First-principles data

HSE06 gives Ga5P4Sb (Cm) a formation energy of -0.4 eV per atom.
rVV10 predicts that B19 VPt (+3% [001] uniaxial strain) has a density of states within about 0.2 eV of the Fermi level of 1.114 states/eV per atom, a mean Fermi velocity of 2.916 10⁵ m/s, an energy relative to the unstrained cell of 11.04 meV/atom and a uniaxial stress, positive in tension of 8.188 GPa.
PET-MAD-S 1.6 (machine-learned potential) predicts that Ba4SnP (No. 123) has a volume of 43 Å³ per atom.
r²SCAN gives BaSrLa2I10 (C2) a hole mass (harmonic mean over directions) of 0.694 m_e and a highest zone-centre vibration of the computed cell of 137.8 cm⁻¹.
PBEsol predicts that TiSi4C5 (No. 82) has a lowest optical phonon at the zone centre (negative if imaginary) of 284.4 cm⁻¹, a mean electronic relative permittivity of 9.869, a long-wavelength refractive index (mean over directions) of 3.141 and a birefringence (extraordinary less ordinary index) of -0.001.
EV93 predicts that RbAcS2 (No. 194) has a hole mass (harmonic mean over directions) of 2.780 m_e.
HSE06 gives SrCaS4 (P2/c) a volume of 25 Å³ per atom.
DD-RSH-CAM predicts that Al3PO7 (R3m) has a calculated smallest direct gap of 10.02 eV.